Simulation summary

[ωB97M-V//ωB97X-D3(BJ)] OH⁺ formation by elimination of neutral MoF₅ from gas-phase MoF₅(OH)⁺ (remark: not checked against measurements): ΔE_diss(0 K) = 3.87 eV
[ωB97M-V//ωB97X-D3(BJ)] gas-phase dissociation SnMe(CF3)⁺ → Sn(CF3)⁺ + CH3 (remark: not checked against measurements): ΔE_diss(0 K) = 1.56 eV